Calculated properties

crystal, space group, case, method, remark, result
Zr4GaSi, "I422, no. 97", at 3 GPa, HSE06, -, density of states within about 0.2 eV of the Fermi level 0.583 states/eV per atom
Al4Se3S2, "C2/m, no. 12", on the lattice of In4Se3S2, r2SCAN, -, density of states within about 0.2 eV of the Fermi level 0.272 states/eV per atom
VW2Si6, "Immm, no. 71", -, rev-vdW-DF2, -, density of states within about 0.2 eV of the Fermi level 0.306 states/eV per atom
Nb4ZrFe5, "P4/mmm, no. 123", at 6 GPa, r2SCAN+rVV10, -, density of states within about 0.2 eV of the Fermi level 0.752 states/eV per atom; spin polarisation near the Fermi level 46.32 %; largest spin moment on one atom 1.690 μB
CaAu4Sn, "F-43m, no. 216", -, WC, -, density of states within about 0.2 eV of the Fermi level 0.258 states/eV per atom
Cu2Al3, "P-3m1, no. 164", "+1.6% biaxial strain in the (10-10) plane, other dimensions held", PBEsol, -, "density of states within about 0.2 eV of the Fermi level 0.288 states/eV per atom; energy relative to the unstrained cell 5.692 meV/atom; mean in-plane stress, positive in tension 3.879 GPa"
YAu2Zn5, "Immm, no. 71", -0.75% biaxial strain in the (001) plane, r2SCAN, -, "density of states within about 0.2 eV of the Fermi level 0.335 states/eV per atom; energy relative to the unstrained cell 0.755 meV/atom; mean in-plane stress, positive in tension -0.916 GPa"
CsEuTe2, "P6_3/mmc, no. 194", -, PBEsol, -, density of states within about 0.2 eV of the Fermi level 1.341 states/eV per atom; spin polarisation near the Fermi level 82.14 %; largest spin moment on one atom 6.351 μB
TiRu3, "Pm-3m, no. 221", -, r2SCAN, -, density of states within about 0.2 eV of the Fermi level 1.084 states/eV per atom; mean Fermi velocity 4.631 10⁵ m/s; Young's modulus (Hill average) 292.5 GPa; elastic constant C11 366.2 GPa; elastic constant C12 218.2 GPa; elastic constant C44 145.6 GPa
Heusler TiRu2Al, Fm-3m, -, LAK, -, density of states within about 0.2 eV of the Fermi level 0.871 states/eV per atom; mean Fermi velocity 3.325 10⁵ m/s
MgScZr, "I4mm, no. 107", -, MS2, -, density of states within about 0.2 eV of the Fermi level 0.797 states/eV per atom; mean Fermi velocity 2.643 10⁵ m/s
Pt2Cu2Ga, "R-3m, no. 166", -, r2SCAN, -, density of states within about 0.2 eV of the Fermi level 0.528 states/eV per atom; shear modulus (Hill average) 53.70 GPa; Young's modulus (Hill average) 146.8 GPa; elastic constant C11 278.3 GPa; elastic constant C12 159.3 GPa; elastic constant C13 123.0 GPa
Ta2V3W, "R-3m, no. 166", "+2% biaxial strain in the (11-20) plane, other dimensions held", HISS+SOC, -, density of states within about 0.2 eV of the Fermi level 0.278 states/eV per atom
Fe5Sn2Ge, I4/mmm, -, PBEsol, -, density of states within about 0.2 eV of the Fermi level 0.688 states/eV per atom; spin polarisation near the Fermi level 52.81 %; largest spin moment on one atom 2.619 μB
SrLaRu2Ge2, "P4mm, no. 99", +6.75% shear strain between [100] and [001], r2SCAN, -, density of states within about 0.2 eV of the Fermi level 0.679 states/eV per atom; energy relative to the unstrained cell 7.886 meV/atom; shear stress 1.608 GPa
ReWS4, R3m, -, rev-vdW-DF2, "doubtful: the average over energy may be far from the value at the Fermi level itself, and can even change the other way", density of states within about 0.2 eV of the Fermi level 0.675 states/eV per atom
MgHfRh4Zn2, "P4/mmm, no. 123", -, optB86b-vdW, -, density of states within about 0.2 eV of the Fermi level 0.351 states/eV per atom
MnNiSn, "P6_3/mmc, no. 194", -, HISS, -, density of states within about 0.2 eV of the Fermi level 0.223 states/eV per atom; spin polarisation near the Fermi level -8.54 %; largest spin moment on one atom 4.245 μB
In2GaTe2S, "P4mm, no. 99", at 2 GPa, LDA, -, density of states within about 0.2 eV of the Fermi level 0.413 states/eV per atom
Ba2AgAuIn, "Imm2, no. 44", "+2.4% uniaxial strain along [010], other dimensions held", vdW-DF2, doubtful: it relaxed to a cell whose proportions differ from the given one's by over 8%, "density of states within about 0.2 eV of the Fermi level 0.782 states/eV per atom; energy relative to the unstrained cell 2.342 meV/atom; uniaxial stress, positive in tension 0.972 GPa"
TaFe6Ga, "P4/mmm, no. 123", +3% uniaxial strain along [001], r2SCAN, -, density of states within about 0.2 eV of the Fermi level 0.512 states/eV per atom; spin polarisation near the Fermi level -45.97 %; largest spin moment on one atom 2.409 μB
ScTa5, "P-62m, no. 189", at 1 GPa, r2SCAN+SOC, -, density of states within about 0.2 eV of the Fermi level 1.112 states/eV per atom; enthalpy relative to the Cm structure 65.17 meV/atom
Cr7Sn, "Pm-3, no. 200", -, PBEsol, -, density of states within about 0.2 eV of the Fermi level 0.926 states/eV per atom
SnSb, R3m, -, mBEEF, -, density of states within about 0.2 eV of the Fermi level 0.096 states/eV per atom
ZrNi2In5, "I4/mmm, no. 139", +1% biaxial strain in the (001) plane, r2SCAN, -, "density of states within about 0.2 eV of the Fermi level 0.365 states/eV per atom; energy relative to the unstrained cell 1.821 meV/atom; mean in-plane stress, positive in tension 1.524 GPa"
Pt2Se3, "Cmcm, no. 63", -, LDA, -, density of states within about 0.2 eV of the Fermi level 0.285 states/eV per atom
La4Al2O, I4/mmm, +2.4% shear strain between [110] and [001], SG4, -, density of states within about 0.2 eV of the Fermi level 0.906 states/eV per atom
Co5Hg, "Cmmm, no. 65", -, PBEsol, -, density of states within about 0.2 eV of the Fermi level 1.123 states/eV per atom; spin polarisation near the Fermi level -66.26 %; shear modulus (Hill average) 84.11 GPa; Young's modulus (Hill average) 221.1 GPa; largest spin moment on one atom 1.620 μB; Poisson's ratio (Hill average) 0.314
Hf3Ti3GeSi2, "P-62m, no. 189", -, PBEsol, -, density of states within about 0.2 eV of the Fermi level 0.542 states/eV per atom; shear modulus (Hill average) 92.21 GPa; Young's modulus (Hill average) 229.9 GPa; elastic constant C11 276.5 GPa; elastic constant C12 81.52 GPa; elastic constant C13 110.4 GPa
Y2Co4Si3P, P4mm, +1% uniaxial strain along [110], PBEsol, -, "density of states within about 0.2 eV of the Fermi level 0.628 states/eV per atom; spin polarisation near the Fermi level 15.91 %; largest spin moment on one atom 0.366 μB; energy relative to the unstrained cell 0.837 meV/atom; uniaxial stress, positive in tension 2.097 GPa"
Nb3V5Ni, "Imm2, no. 44", -, PBEsol, -, density of states within about 0.2 eV of the Fermi level 1.070 states/eV per atom
Mn4FePtNi4, "P4mm, no. 99", "+1.6% biaxial strain in the (001) plane, other dimensions held", HSE06, -, "density of states within about 0.2 eV of the Fermi level 0.199 states/eV per atom; spin polarisation near the Fermi level 20.71 %; largest spin moment on one atom 4.109 μB; energy relative to the unstrained cell 5.777 meV/atom; mean in-plane stress, positive in tension 4.290 GPa"